Simulation summary

When ZrRu17 intermetallic (#12) (intermediate pair) is calculated with r2SCAN meta-GGA (remark: doubtful), the pairwise interaction energy ΔE_int (positive = repulsive) is -0.179 eV.